First-principles data

crystal; symmetry; theory; remark; result
LiGeVTe₃; #11; HSE06; -; "calculated min. direct gap 0.58 eV; calculated SOC-corrected band gap 0.43 eV"
elpasolite Cs₂NaDyBr₆; -; r2SCAN+rVV10; 4f levels left out; "E_hull 0.0 meV per atom; crystal density 4.40 g/cm^3"
Cs₂SrNiF₆; #225; r2SCAN+U; -; calculated min. direct gap 5.54 eV
Fr3VOF5; I4mm; r2SCAN+U; -; net magnetization 0.10 μB/atom
CsK₂VCl₆; #146; r2SCAN+U+rVV10 shifted to the HSE06 gap; -; "direct-transition absorption onset at α = 1 × 10⁴ cm⁻¹ 3.25 eV; calculated absorption threshold measured from the band-gap energy 0.11 eV; direct-transition absorption onset at α = 10 × 10⁴ cm⁻¹ 4.50 eV; α at 589 nm (direct transitions only) 0.00 per μm; ideal solar cell efficiency η (thickness L = 0.5 μm, direct absorption) 0.4 %"
LuCd₃; #63; r2SCAN; -; "real part of the relative permittivity at 633 nm -7.6; imaginary relative permittivity (2nk) at 633 nm 17"
RbGe₃As₃; #62; r2SCAN+rVV10; -; "average net Bader charge per Rb atom 0.78 e; average net Bader charge per Ge atom 0.31 e; average net Bader charge per As atom -0.56 e"
Cs₂AgCmI₆; #225; r2SCAN+rVV10 shifted to the HSE06 gap; -; "refractive index in the long-wavelength limit 1.97; high-frequency dielectric constant 3.88; optical constant n at 589 nm 2.04; Abbe number V_d 20; direct-transition absorption onset at α = 1 × 10⁴ cm⁻¹ 3.88 eV; calculated absorption threshold measured from the band-gap energy 0.60 eV"
BaPt₅Au₇; #44; r2SCAN; -; "color coordinate L* 78; CIELAB a* 2; b* value 5; chroma C* 6"
Hf₄ZnInN₂; #187; r2SCAN; -; "G-modulus 100 GPa; elastic modulus 248 GPa; transverse contraction ratio 0.24; crystal density 11.9 g/cm^3; bulk modulus −V(∂P/∂V) 156 GPa; A_U 0.11"
Cu2AuZn; I-4m2; r2SCAN; -; compression modulus 149 GPa
Ca₂AgAl₂; #12; r2SCAN; -; "elastic stiffness C11 69.0 GPa; elastic stiffness C12 36.6 GPa; elastic stiffness C13 36.9 GPa; elastic stiffness C22 79.1 GPa; elastic stiffness C23 31.7 GPa; elastic stiffness C33 74.3 GPa"
VCo2Pd; R-3m; r2SCAN; -; enthalpy of formation -0.07 eV atom⁻¹
C₁₅H₁₈N₂O; #2; r2SCAN+rVV10; -; "average net Bader charge per C atom 0.19 e; average net Bader charge per H atom 0.06 e; average net Bader charge per O atom -1.17 e; average net Bader charge per N atom -1.33 e"
C₈H₆N₂O₄; #20; r2SCAN+rVV10; -; "elastic stiffness C11 19.8 GPa; elastic stiffness C12 6.7 GPa; elastic stiffness C13 17.7 GPa; elastic stiffness C22 42.8 GPa; elastic stiffness C23 9.5 GPa; elastic stiffness C33 32.1 GPa"
TmCuS₂; #62; r2SCAN; -; "elastic stiffness C11 119 GPa; elastic stiffness C12 49.6 GPa; elastic stiffness C13 63.1 GPa; elastic stiffness C22 142 GPa; elastic stiffness C23 51.7 GPa; elastic stiffness C33 144 GPa"
TaNb₂Si₆; #21; r2SCAN; -; "imaginary part of the interband dielectric function at 0.5 eV 39; imaginary part of the interband dielectric function at 0.75 eV 12; imaginary part of the interband dielectric function at 1 eV 10; imaginary part of the interband dielectric function at 1.25 eV 13; imaginary part of the interband dielectric function at 1.5 eV 17; imaginary part of the interband dielectric function at 2 eV 16"
TiPdCu₄; #216; r2SCAN; -; "imaginary part of the interband dielectric function at 0.5 eV 89; imaginary part of the interband dielectric function at 0.75 eV 61; imaginary part of the interband dielectric function at 1 eV 42; imaginary part of the interband dielectric function at 1.25 eV 42; imaginary part of the interband dielectric function at 1.5 eV 22; imaginary part of the interband dielectric function at 2 eV 22"
Eu₂ScNbO₇; #74; r2SCAN; -; "electron DOS mass m_de 9.8 m_0; effective density of states for electrons at T = 300 K 7.8e+20 cm^-3; gap to the next-higher conduction band in the same spin channel 0.00 eV; energy distance to the bottom of the conduction band of opposite spin 2.71 eV; m_h* 2.1 m_0; hole DOS effective mass 1.2 m_0"
CaMg₆MnO₈; #123; r2SCAN+U; -; "3d orbital population per Mn atom (occupied states) 5.2; Mn 3d-band center vs. VBM (occupied states) -2.51 eV; 2p orbital population per O atom (occupied states) 5.5; O 2p-band center vs. VBM (occupied states) -3.45 eV"
Ba2ScGeO6; Fm-3m; r2SCAN; -; "volume-specific absorption cross-section σ_abs/V of a small sphere in H₂O (400–700 nm) 1.7 μm²/μm³; volume-specific absorption cross-section σ_abs/V of a small sphere in H₂O (700–1350 nm) 8.3 μm²/μm³"
AgAl₃As₂Te₂; #115; r2SCAN+rVV10; -; "elastic stiffness C11 108 GPa; elastic stiffness C12 28.0 GPa; elastic stiffness C13 49.0 GPa; elastic stiffness C33 89.9 GPa; elastic stiffness C44 26.0 GPa; elastic stiffness C66 17.4 GPa"
Pd8AlGe2; C2/m; r2SCAN; -; "R at λ = 450 nm 53 %; R at λ = 550 nm 55 %; R at λ = 633 nm 57 %; R at λ = 650 nm 56 %"
Cu₃Ag; #11; r2SCAN; -; average interband ε₂ between 800 and 2500 nm 2.9
LaPd₂Sb₂; #129; r2SCAN; -; "nearest-neighbour Pd–Sb distance 2.61 Å; nearest-neighbour La–Pd distance 3.45 Å"
YSbO2S; P21/m; r2SCAN; -; "elastic stiffness C11 108 GPa; elastic stiffness C12 56.7 GPa; elastic stiffness C13 43.1 GPa; elastic stiffness C22 154 GPa; elastic stiffness C23 66.3 GPa; elastic stiffness C33 137 GPa"
CaPd₄In₂Ga; #166; r2SCAN; -; "imaginary part of the interband dielectric function at 3 eV 8.4; imaginary part of the interband dielectric function at 5 eV 5.8"
Zr₄In₂CO; #164; r2SCAN; -; "volume-specific absorption cross-section σ_abs/V of a small sphere in H₂O (400–700 nm) 17 μm²/μm³; volume-specific absorption cross-section σ_abs/V of a small sphere in H₂O (700–1350 nm) 4.6 μm²/μm³"
La₃PtGa₅O₁₄; #150; HSE06; -; "calculated min. direct gap 4.26 eV; calculated SOC-corrected band gap 4.06 eV; calculated lowest direct energy gap with spin–orbit effects 4.18 eV"
CaAlAsO; #186; HSE06; -; "calculated min. direct gap 3.27 eV; calculated SOC-corrected band gap 2.76 eV"
W₂Be₁₇; #166; r2SCAN; -; D(E_F) 0.27 per eV per atom
NiRh₃Ir₁₂; #123; r2SCAN; -; "3d orbital population per Ni atom (occupied states) 8.7; nickel 3d band centre (filled states only, Fermi level at zero) -2.41 eV; 4d orbital population per Rh atom (occupied states) 8.1; rhodium 4d band centre (filled states only, Fermi level at zero) -3.64 eV; 5d orbital population per Ir atom (occupied states) 7.8; iridium 5d band centre (filled states only, Fermi level at zero) -3.80 eV"